First-principles data

Formula	Symmetry	System	Theory	Remark	Result
Ag2NiAl4	R-3m	-	vdW-DF3-opt2	-	volume 16.0 Å³/atom
ordered Ga2CS0.5Se0.5	#82	-	r²SCAN	-	density 5.230 g/cm³; mean distance to the nearest neighbour 2.106 Å; lattice constant a 5.155 Å; lattice constant c 9.891 Å; mean distance from the Ga site to its 2 nearest neighbours 1.987 Å
Au4Ag2Cd3	C2/m	-1.6% biaxial strain in the (010) plane	r2SCAN+D3(BJ)	-	volume 18.1 Å³/atom
Al2B4N3As3	Amm2	-	r²SCAN	doubtful: it includes the strain energy of another functional's geometry	formation energy -0.20 eV/atom
K2SBr3F3	Fmm2	-	HSE06	-	formation energy -1.45 eV/atom
SrAl2TiO6	#155	-	SevenNet-l3i5 (machine-learned potential)	-	formation energy -2.79 eV/atom
PbSnTe2	#123	biaxially strained by -2.25% in the (001) plane, cell otherwise fixed	MS-PBEl	-	computed band gap 0.00 eV
Lu2Te3	#166	-	r2SCAN+D3(BJ)	-	computed smallest direct gap 1.920 eV